| Formula | System | Theory | Remark | ²⁹Si principal hyperfine coupling constant (smallest in magnitude) [MHz] | Intermediate-magnitude principal value of the ²⁹Si hyperfine tensor [MHz] | ²⁹Si HF tensor principal value Aii (largest in magnitude) [MHz] |
|---|---|---|---|---|---|---|
| c-elemental silicon | point defect Au_i, charge 0, spin 1/2, about Td symmetry, nucleus: Si with 4 Si at 2.34 to 2.35 Å, 4.83 Å from the atom with the most spin, mean of 4 alike | DFT-HSE06 | this charge is never the stable one; probably depends on the cell's size; the isotropic part lacks core polarization | -66.2 | -66.2 | -77.4 |